Calculated properties

Calculations on CuZr (Cm, #8) (-3% [001] uniaxial strain) with r²SCAN yield a longest distance from Zr to its first shell of neighbours of 3.391 Å and a mean transverse strain of 1.285 %.
With GGA-PBEsol, we obtain for ZrMnPt₂ (Pmmm, #47) ((001) in-plane biaxial strain of +0.5%) (remark: not the ground state) a longest distance from Zr to its first shell of neighbours of 2.820 Å and a strain normal to the (001) plane of -0.460 %.
With r²SCAN, we obtain for Zr4InBi (Cmmm) (+1% biaxial strain in the (100) plane) a longest distance from Zr to its first shell of neighbours of 3.356 Å and a strain normal to the (100) plane of -0.736 %.
Calculations on ZrMoSi (Pnma, #62) ((100) in-plane biaxial strain of -2%) with r²SCAN yield a longest distance from Zr to its first shell of neighbours of 3.041 Å and a strain normal to the (100) plane of 1.672 %.
With GGA-PBEsol, we obtain for Pb₂ZrTiO₆ (Pmm2, #25) ((001) in-plane biaxial strain of +0.75%) a longest distance from Zr to its first shell of neighbours of 2.247 Å and a strain normal to the (001) plane of -1.061 %.
Calculations on ZrTiTe4 (P2/m) (-1.2% biaxial strain in the (100) plane) with r²SCAN+D3(BJ) yield a longest distance from Zr to its first shell of neighbours of 2.872 Å and a strain normal to the (100) plane of 0.735 %.
Calculations on Zr₂CoNi (Amm2, #38) (-1% [001] uniaxial strain) with r²SCAN yield a longest distance from Zr to its first shell of neighbours of 2.755 Å and a mean transverse strain of 0.437 %.
With r²SCAN+D3(BJ), we obtain for HfZrTiTe6 (Cm) (-1% uniaxial strain along [010]) a longest distance from Zr to its first shell of neighbours of 2.911 Å and a mean transverse strain of 0.232 %.
With r²SCAN+D3(BJ), we obtain for ZrSe3 (P21/m) (+3% biaxial strain in the (001) plane) a longest distance from Zr to its first shell of neighbours of 2.952 Å and a strain normal to the (001) plane of -1.678 %.
Calculations on Hf3ZrC2 (Pm) (+1% uniaxial strain along [010]) with r²SCAN yield a longest distance from Zr to its first shell of neighbours of 2.314 Å and a mean transverse strain of -0.267 %.
Calculations on ZrTiSe4 (P2/m) (-1% biaxial strain in the (001) plane) with r²SCAN+D3(BJ) yield a longest distance from Zr to its first shell of neighbours of 2.669 Å and a strain normal to the (001) plane of 0.297 %.
With r²SCAN+D3(BJ), we obtain for ZrSPo (Pnma, #62) (+2% [100] uniaxial strain) a longest distance from Zr to its first shell of neighbours of 2.556 Å and a mean transverse strain of -0.342 %.
With r²SCAN, we obtain for ZrSi2 (Cmcm) (at 10 GPa) a longest distance from Zr to its first shell of neighbours of 2.904 Å and a change in volume of -6.637 %.
With r²SCAN, we obtain for Hf2ZrTiN4 (C2/m) (+1% uniaxial strain along [100]) a longest distance from Zr to its first shell of neighbours of 2.282 Å and a mean transverse strain of -0.256 %.
With r²SCAN, we obtain for Zr₁₀CrW (P1̄, #2) ((001) in-plane biaxial strain of +1.6%) (remark: doubtful: the result may have an error that comes from the set-up or the analysis) a longest distance from Zr to its first shell of neighbours of 3.679 Å.
With r²SCAN, we obtain for Ba₃ZrTi₂O₉ (Pmm2, #25) (under 1.5 GPa pressure) a longest distance from Zr to its first shell of neighbours of 2.133 Å and a change in volume of -1.026 %.